DFT results

* Pb3Zr2TiO9 (space group P3m1), neutral Zr vacancy (site 2 of 2), 30-atom cell: r²SCAN mean outward NN displacement Δr around the defect 0.161 Å, maximum change in position of a host atom 0.559 Å